First-principles data

YMg3Pd2 [Immm] by r²SCAN → interband imaginary permittivity ε″ at 3 eV 6.6, interband imaginary permittivity ε″ at 5 eV 4.8
Cu₅GaSi [Cmcm] by r²SCAN → average Bader volume of Cu 12.1 Å³, average Bader volume of Ga 13.5 Å³, average Bader volume of Si 13.4 Å³
PaRb₂Sc₂Se₆ [C2/m] by r2SCAN+rVV10 → μ_Pa 0.95 Bohr magnetons
Cu₃F₁₂Li₄Pb [Im-3] by r2SCAN+U → average Bader volume of Li 2.8 Å³, average Bader volume of Pb 17.9 Å³, average Bader volume of Cu 9.9 Å³, average Bader volume of F 12.3 Å³
Cd₂GaLiS₄ [I-42m] by r²SCAN → calculated direct gap Eg^dir 2.50 eV
Ir₃Ni₇ [C2/m], Ir-193 Moessbauer spectrometry by r²SCAN → mean isomer shift δ with respect to metallic iridium 0.66 mm/s
Ga6Ge5 [R-3c] by r²SCAN → R at λ = 450 nm 66 %, R at λ = 550 nm 64 %, R at λ = 633 nm 65 %, R at λ = 650 nm 65 %
LaYFe2Si4 [Pm] by r²SCAN → elastic tensor component C46 -0.1 GPa
Ba₂Ga₃InSn₄ [P-4m2] by r²SCAN → average Bader volume of Ba 29.0 Å³, average Bader volume of In 27.5 Å³, average Bader volume of Ga 23.4 Å³, average Bader volume of Sn 32.0 Å³
niobium ditelluride [Fmm2] by r2SCAN+rVV10 → lightness in the CIE L*a*b* color space 68, a* value -4, color parameter b* 3, C*ab 5
Nb3PSe3 [P63/m] by r²SCAN → R at λ = 450 nm 39 %, R at λ = 550 nm 39 %, R at λ = 633 nm 41 %, R at λ = 650 nm 44 %
MnPd₃Ti₄ [P4/mmm] by r²SCAN → molecular-field ordering temperature 475 K, Curie-Weiss temperature θCW 475 K, spin-wave bandwidth 557 meV